First-principles data

We ran r²SCAN on HSE06 geometries on Si on Hf's site next to Si on Hf's site in monoclinic HfO2 [P21/c] (charge -1, spin 1/2, about C1 symmetry, nucleus: Si with 3 O at 1.67 to 1.70 Å, part of the defect and with the most spin) (remark: this charge is never the stable one) and found that its net spin on the atom (in its Voronoi cell) is 0.610 electrons. When interstitial Rh in 4H-SiC [P63mc] (4H polytype, charge 0, spin 1/2, about C1 symmetry, nucleus: Rh with 4 C at 1.96 to 2.21 Å and 6 Si at 2.14 to 2.57 Å, part of the defect, 1.96 Å from the atom with the most spin) is calculated with r²SCAN on HSE06 geometries, the net spin on the atom (in its Voronoi cell) is 0.237 electrons.